Computed values

At the HISS level, Cs2PbCl2Br2 (space group I4/mmm) shows a theoretical band gap of 3.6 eV.
According to DFT-PBEsol, tetragonal NdSb2O4I (space group P4/mmm) has a theoretical band gap of 0.0 eV.
According to hybrid DFT (HSE06), the (010) surface of La6SbTe3S2 (space group C2/m) (6.5 Å film) has a theoretical band gap of 0.0 eV.
According to r2SCAN+D3(BJ), the (110) surface of Y5PdCu4 (space group P4/mmm) (9.7 Å film) has a theoretical band gap of 0.0 eV.
At the hybrid DFT (HSE06) level, the (111) surface of Pd3Ag (space group Pm-3m) (11.3 Å film) shows a theoretical band gap of 0.0 eV.
According to HSE12s, monoclinic Sc2Cu2Zn3 (space group C2/m) has a theoretical band gap of 0.0 eV.
According to HISS, the (010) surface of LaSb2 (space group P21/c) (14.5 Å film) has a theoretical band gap of 0.0 eV. As measured, bulk LaSb2 (Cmce) has a band gap of 0 eV (a metal, no gap).
According to DD-r2SCANH, tetragonal CsAuS2 (space group P4/mbm) has a theoretical band gap of 2.4 eV.